v2-sregTM predicts that CV2 in #164 (-2% biaxial strain in the (11-20) plane) has a calculated band gap of 0.00 eV. As measured, unstrained VC0.5 (alloy, orthorhombic, Pbcn) has a band gap of 0 eV (a metal, no gap). HSE06 gives TaCu6Al5 in #65 (+1.6% biaxial strain in the (001) plane) a calculated band gap of 0.00 eV. HSEsol gives RhNiCu3Al5 in #99 (+1% biaxial strain in the (100) plane) a calculated band gap of 0.00 eV. TPSS predicts that Cs2Au2SeS5 in #5 has a calculated band gap of 2.12 eV.